First-principles data

Formula, Symmetry, System, Method, Remark, Defect formation energy [eV]
In₂GaN₃, "P3m1, trigonal", "neutral nitrogen vacancy (VN) (site 3 of 6), 36-atom supercell, elemental reference states", rSCAN, doubtful: it includes the strain energy of another functional's geometry, 2.6
In₂AlSbAs₂, "P3m1, trigonal", "neutral antimony vacancy (VSb), 24-atom supercell, elemental reference states", PET-OMat-S (machine-learned potential), -, 1.4
Ag₂O₃, "Fdd2, orthorhombic", "neutral oxygen vacancy (VO) (3-fold site), 30-atom host supercell, Ag-rich regime", r2SCAN, doubtful: it includes the strain energy of another functional's geometry, 1.4
TiNbRu₂, "Fm3̄m, cubic", "neutral niobium vacancy (VNb), 32-atom supercell, elemental reference states", PBEsol, -, 1.2
Nb₃S₄, "P6₃/m, hexagonal", "neutral carbon interstitial (Cᵢ), 28-atom host supercell, Nb-rich regime", PET-MAD-S 1.6 (machine-learned potential), -, 2.3
HfZr₅N₆, "P6̄m2, hexagonal", "neutral nitrogen vacancy (VN) (site 2 of 3), 36-atom supercell, elemental reference states", optB88-vdW, doubtful: it includes the strain energy of another functional's geometry, 3.8
YGe₂InTe₅, "P3m1, trigonal", "neutral tellurium vacancy (VTe) (next to 3 Ge and 3 Y), 36-atom supercell, elemental reference states", PET-OMat-S (machine-learned potential), doubtful: it includes the strain energy of another functional's geometry, 2.3
NaMnSb, "P4/nmm, tetragonal", "neutral manganese vacancy (VMn), 24-atom supercell, elemental reference states", MS2, doubtful: it includes the strain energy of another functional's geometry, 1.4
C15 YIr2, Fd-3m, "neutral Ir-on-Y antisite, 24-atom cell, Y-rich", PBE, doubtful: it includes the strain energy of another functional's geometry, 4.6
spinel MgGa₂O₄, -, "neutral magnesium on the gallium site (MgGa), 28-atom supercell, elemental reference states", revPBE, doubtful: it includes the strain energy of another functional's geometry, 0.6
B2 ZnAu, Pm-3m, "neutral Zn vacancy, 32-atom cell, Au-rich", r2SCAN, -, 0.1
CuCrOS, Pm, "neutral O vacancy (site 1 of 2), 32-atom cell, from the pure elements", PBEsol, -, 3.3